Simulation summary

compound, symmetry, system, theory, remark, result
ScNi2Ga, Fm-3m, -, LAK, not checked against measurements, "Sharvin conductance per unit area through the (001) plane 0.743 ×10¹⁵ S/m²; Sharvin conductance per unit area through the (110) plane 0.858 ×10¹⁵ S/m²; Sharvin conductance per unit area through the (111) plane 0.932 ×10¹⁵ S/m²; mean ballistic G/A, averaged over all planes 0.854 ×10¹⁵ S/m²"
niobium tin carbide MAX phase, #194, -, RPBE, not checked against measurements, "Sharvin conductance per unit area through the (0001) plane 0.453 ×10¹⁵ S/m²; Sharvin conductance per unit area through the (101̄0) plane 0.733 ×10¹⁵ S/m²; Sharvin conductance per unit area through the (112̄0) plane 0.723 ×10¹⁵ S/m²; Sharvin conductance per unit area through the (101̄1) plane 0.726 ×10¹⁵ S/m²; mean ballistic G/A, averaged over all planes 0.659 ×10¹⁵ S/m²"
HfRhSn, #190, r2SCAN structure, PBEsol, -, Sharvin conductance per unit area through the (0001) plane 0.342 ×10¹⁵ S/m²; Sharvin conductance per unit area through the (101̄0) plane 0.116 ×10¹⁵ S/m²; Sharvin conductance per unit area through the (112̄0) plane 0.119 ×10¹⁵ S/m²; Sharvin conductance per unit area through the (101̄1) plane 0.242 ×10¹⁵ S/m²
Y₃Cu₄Ge₄, #71, "r2SCAN structure, axes a < b < c", HSE06, -, Sharvin conductance per unit area through the (001) plane 0.186 ×10¹⁵ S/m²; Sharvin conductance per unit area through the (100) plane 0.291 ×10¹⁵ S/m²; Sharvin conductance per unit area through the (010) plane 0.215 ×10¹⁵ S/m²; Sharvin conductance per unit area through the (110) plane 0.288 ×10¹⁵ S/m²; Sharvin conductance per unit area through the (101) plane 0.289 ×10¹⁵ S/m²; Sharvin conductance per unit area through the (011) plane 0.221 ×10¹⁵ S/m²
ZrRhGa, #189, r2SCAN structure, r²SCAN, -, Sharvin conductance per unit area through the (0001) plane 0.564 ×10¹⁵ S/m²; Sharvin conductance per unit area through the (101̄0) plane 0.309 ×10¹⁵ S/m²; Sharvin conductance per unit area through the (112̄0) plane 0.311 ×10¹⁵ S/m²; Sharvin conductance per unit area through the (101̄1) plane 0.527 ×10¹⁵ S/m²
NiP (nickel monophosphide), #61, "r2SCAN structure, axes a < c < b", LAK, -, Sharvin conductance per unit area through the (111) plane 0.257 ×10¹⁵ S/m²
Pd5GaP, P4/mmm, r2SCAN structure, r²SCAN, the lattice has imaginary phonons at 295 K in one or more functionals, Sharvin conductance per unit area through the (001) plane 0.242 ×10¹⁵ S/m²; Sharvin conductance per unit area through the (100) plane 0.184 ×10¹⁵ S/m²; Sharvin conductance per unit area through the (110) plane 0.192 ×10¹⁵ S/m²; Sharvin conductance per unit area through the (101) plane 0.196 ×10¹⁵ S/m²; Sharvin conductance per unit area through the (111) plane 0.192 ×10¹⁵ S/m²
Y2Ni2In, Cmmm, "r2SCAN structure, axes c < a < b", HSE06, -, Sharvin conductance per unit area through the (111) plane 0.628 ×10¹⁵ S/m²
LuOs₂Si₂, #139, -, PBEsol, not checked against measurements, "Sharvin conductance per unit area through the (001) plane 0.723 ×10¹⁵ S/m²; Sharvin conductance per unit area through the (100) plane 0.628 ×10¹⁵ S/m²; Sharvin conductance per unit area through the (110) plane 0.608 ×10¹⁵ S/m²; Sharvin conductance per unit area through the (101) plane 0.657 ×10¹⁵ S/m²; Sharvin conductance per unit area through the (111) plane 0.619 ×10¹⁵ S/m²; mean ballistic G/A, averaged over all planes 0.673 ×10¹⁵ S/m²"
BaRu2Ge2, Fddd, "r2SCAN structure, axes a < b < c", r²SCAN, -, Sharvin conductance per unit area through the (111) plane 0.141 ×10¹⁵ S/m²
Pt₂NiGe, #69, "r2SCAN structure, axes a < b < c", r2SCAN + SOC, -, Sharvin conductance per unit area through the (111) plane 0.126 ×10¹⁵ S/m²
La3Pt2, R-3, r2SCAN structure, HSE06, -, Sharvin conductance per unit area through the (0001) plane 0.269 ×10¹⁵ S/m²; Sharvin conductance per unit area through the (101̄0) plane 0.254 ×10¹⁵ S/m²; Sharvin conductance per unit area through the (112̄0) plane 0.257 ×10¹⁵ S/m²; Sharvin conductance per unit area through the (101̄1) plane 0.257 ×10¹⁵ S/m²